First-principles data

Y3Ge4(001)/Ge2ON2(110), coincidence cell 2 by r2SCAN+rVV10 with HSE06 band edges (remark: this method failed a lab check: a barrier's change between two metals on one substrate) => Schottky barrier Φn 1.32 eV, Schottky barrier Φp 3.13 eV
LaOI/MoSTe van der Waals heterostructure by HSE06 with r2SCAN's spin-orbit shift => calculated band gap Eg of MoSTe 1.49 eV, calculated band gap Eg of LaOI 4.50 eV
GaAs0.125P0.875/In0.3125Al0.5625Ga0.125P on GaAs(110) by HSE06 + SOC => ΔEc (In0.3125Al0.5625Ga0.125P relative to GaAs0.125P0.875) -0.0185 eV, ΔEv (GaAs0.125P0.875 relative to In0.3125Al0.5625Ga0.125P) 0.468 eV, calculated band gap Eg of GaAs0.125P0.875 1.72 eV, calculated band gap Eg of In0.3125Al0.5625Ga0.125P 2.17 eV
SrHBr(001) on a WSe2(0001) substrate by r2SCAN+rVV10 with HSE06 band edges => ΔEv (SrHBr relative to WSe2) -1.99 eV, ΔEc (SrHBr relative to WSe2) 1.37 eV
NiSi/GaSb(110) interface by r2SCAN with HSE06 band edges (remark: this method failed a lab check: a barrier's change between two contacts on one III–V crystal; this method failed a lab check: a barrier's change between two nitrides or other such compounds on Si or Ge) => Schottky barrier Φn 0.292 eV, Schottky barrier Φp 0.245 eV
MgAl2S4/SnSb2Te4 van der Waals heterostructure by r2SCAN+rVV10 with HSE06 band edges => ΔEc (MgAl2S4 relative to SnSb2Te4) 1.44 eV
Sc5Ge3(0001)/rhombohedral InSe(0001) interface by r2SCAN+rVV10 (remark: this method failed a lab check: work of separation) => work of separation W_sep 1.90 J/m²
RhSi/GaAs(001) interface by r2SCAN with HSE06 band edges (remark: this method failed a lab check: a barrier's change between two contacts on one III–V crystal; this method failed a lab check: a barrier's change between two nitrides or other such compounds on Si or Ge) => Schottky barrier Φn 0.666 eV, Schottky barrier Φp 0.560 eV